Calculated properties

trigonal ordered ZnSe0.5Te0.5 in P3m1, No. 156
functional: r²SCAN
electron band mass: 0.13 m₀

tetragonal Na4BaS2I2 in P4/mmm, No. 123
functional: PBEsol
average volume per atom: 34 Å^3/atom